First-principles data

[Boltzmann transport with scattering in proportion to the density of states (r2SCAN's bands fitted to HSE06's, with spin-orbit coupling)] KSbSe₆Sn₂ (P3̄1m), temperature: 600, bands: hse06, doping: 21: Seebeck coefficient with 10²¹ electrons per cm³ at 600 K, with scattering in proportion to the density of states = -78 μV/K, Seebeck coefficient with 10²¹ holes per cm³ at 600 K, with scattering in proportion to the density of states = 125 μV/K
[revTPSS] GaMg₆Zn₃ (P6₃mc): net magnetic moment = 0.00 μB/atom